Simulation summary

Compound  Space group  Functional  ΔE_f [eV per atom]
Ho2O7Pt2  Fd-3m  r²SCAN  -2.3